First-principles data

[PBE] half-Heusler PtMnSb: lowest zone-center optical phonon frequency (negative if imaginary) = 159.7 cm-1
[r²SCAN+rVV10] rhombohedral Ti₃Zr₂Hf₂N₇ (R3m), -0.75% equibiaxial strain in (0001): D(E) averaged from about 0.4 eV below to about 0.4 eV above EF = 0.332 states/eV per atom
[PBEsol] rhombohedral CdHgSTe (R3m), +1.5% (101̄0) biaxial strain, out-of-plane dimension fixed: mean NN distance = 2.635 Å, smallest first-neighbour distance of tellurium = 2.786 Å, maximum first-shell Te–neighbour separation r_max = 2.845 Å
[PBEsol] orthorhombic V₂ZrHfSi₄ (Pmm2), P = 10 GPa: D(E) averaged from about 0.2 eV below to about 0.2 eV above EF = 0.487 states/eV per atom
[LDA] tetragonal Ag₂KSbS₄ (I4̄2m): calculated Eg^dir = 0.931 eV
[LDA] CaMgAsI (Pmm2): volume per atom = 35 Å^3/atom
[PBEsol] rhombohedral AlInO₃ (R32): calculated band gap Eg = 2.5 eV
[LDA] Be2YNbSi2 (P-3m1), +2% biaxial strain in the (0001) plane: D(E) averaged from about 0.2 eV below to about 0.2 eV above EF = 0.219 states/eV per atom
[PET-MAD-S 1.6 (machine-learned potential)] TiRe3S4Te4 (R3m): elastic stiffness coefficient c44 = 19.56 GPa, Poisson's ratio from the Hill-averaged bulk and shear moduli = 0.315, longitudinal wave speed cL in a polycrystal = 3.485 km/s, vt (polycrystal) = 1.812 km/s, elastic-constant Debye temperature TD = 215.9 K
[PBEsol] SnGeSTe (R3m), -3.6% biaxial strain in the (0001) plane, other dimensions held (remark: without LO-TO splitting): highest phonon wavenumber at q = 0 (without LO–TO splitting) = 206 cm-1
[PBEsol] hexagonal V₇Ta₃Ge₆ (P6̄2m), +3% equibiaxial strain in (101̄0): volume per atom = 15 Å^3/atom
[WC] hexagonal Fe₆LiP₄ (P6̄m2): D(E) averaged from about 0.4 eV below to about 0.4 eV above EF = 0.929 states/eV per atom, near-EF spin polarization = -37.29 %, largest on-site spin moment = 1.336 Bohr magnetons